First-principles data

hexagonal GdH3 (0001) (P6_3/mmc, No. 194), H termination above GdH / r2SCAN / site-projected magnetic moment of the outermost Gd atoms 6.82 μ_B
tetragonal Sr2CoN2 (110) (I4/mmm, No. 139), Sr2CoN2 termination above Sr2CoN2 / r2SCAN / site-projected magnetic moment of the outermost Co atoms 2.09 μ_B
monoclinic Cu2Ti3O8 (110) (C2/m, No. 12), O termination above O and Cu / r2SCAN / site-projected magnetic moment of the outermost Cu atoms 0.63 μ_B
rhombohedral ZrFe6Ge4 (0001) (R-3m, No. 166), Ge termination above 3 Fe / r2SCAN / site-projected magnetic moment of the outermost Fe atoms 2.95 μ_B